r²SCAN gives Cu2O [Pn-3m] a bulk modulus of 127 GPa. Experimentally, it has a bulk modulus of 105 GPa.
the Bethe-Salpeter equation (on r2SCAN's bands) predicts that Na2SeO3 (sodium selenite) [P2_1/c, no. 14] has a binding energy of the lowest singlet exciton by the Bethe-Salpeter equation of 1.472 eV, a height of the lowest singlet exciton above the lowest triplet of 882.0 meV, a best-polarised oscillator strength of the first bright exciton of 3.8 per nm³, a total oscillator strength of the first bright exciton of 1.26 per nm³, a separation of the lowest singlet from the first that isn't dark of 0.000 meV and a height of the first bright exciton above the lowest singlet of 0.000 meV.
r2SCAN+rVV10 predicts that Ca2Pb3Si3O11 [P-6, no. 174] has a calculated band gap of 3.37 eV.
r²SCAN gives the (111) facet of Hg-Cd-In compound HgCdIn2 [P4/mmm, no. 123] a work function of 3.96 eV.
HSE06 with spin-orbit coupling where it matters, at 300 K predicts that Cd(ClO4)2 [P-3m1] has a density-of-states mass of the holes in HSE06 of 25.15 mₑ.
r2SCAN, calibrated gives cesium calcium tin fluoride (Cs2CaSnF6) [Fm-3m, no. 225] an isomer shift of ¹¹⁹Sn of 4.54 mm/s.
r2SCAN+U gives Ni2Cr2Ge2O9 [P-3c1, no. 165] a formation energy of -1.86 eV per atom.
PBEsol gives the (210) facet of lead indium oxide (PbIn8O8) [Fm-3m, no. 225] a work function of 4.49 eV.
r²SCAN predicts that Be2Si2C3(101) [I-4m2, no. 119] has a surface energy of 2.28 J/m².
r2SCAN+rVV10 predicts that Ca2MgTe3 [R-3m] has a shear modulus of 27 GPa and a Young's modulus of 67 GPa.
r2SCAN+rVV10 gives the (001) facet of thallium palladium selenide (Tl2PdSe2) [Cmc2_1, no. 36] a surface energy of 0.31 J/m².
r²SCAN gives YWC2 [Pnma] a shear modulus of 122 GPa and a Young's modulus of 309 GPa.